Simulation summary

* Fe<sub>6</sub>Ga<sub>2</sub>N [#123]: r2SCAN E<sub>f</sub> -0.11 eV atom⁻¹
* Tl3Al13S21 [Cm]: r2SCAN E<sub>f</sub> -1.20 eV atom⁻¹
* Y<sub>2</sub>Au<sub>3</sub>InAl<sub>4</sub> [#115]: r2SCAN E<sub>f</sub> -0.70 eV atom⁻¹
* SrCu<sub>6</sub>Sn<sub>6</sub> [#71]: r2SCAN E<sub>f</sub> -0.01 eV atom⁻¹
* (CH3NH3)2NaRuBr6 [C2/m]: r2SCAN+rVV10 E<sub>f</sub> -0.52 eV atom⁻¹
* Mn2CoSn3 [Cmmm]: r2SCAN E<sub>f</sub> -0.04 eV atom⁻¹
* Nb2FeGa3 [P63/mmc]: r2SCAN E<sub>f</sub> -0.34 eV atom⁻¹
* Ba<sub>2</sub>Pt<sub>3</sub>AuBi<sub>4</sub> [#115]: r2SCAN+rVV10 E<sub>f</sub> -0.66 eV atom⁻¹
* CoRh<sub>2</sub>Pt [#119]: r2SCAN E<sub>f</sub> -0.04 eV atom⁻¹
* YAl<sub>6</sub> [#125]: r2SCAN E<sub>f</sub> -0.18 eV atom⁻¹
* IrPtZn<sub>4</sub>Ge<sub>2</sub> [#187]: r2SCAN E<sub>f</sub> -0.28 eV atom⁻¹
* La<sub>3</sub>Pd<sub>2</sub>Au<sub>3</sub> [#63]: r2SCAN E<sub>f</sub> -0.90 eV atom⁻¹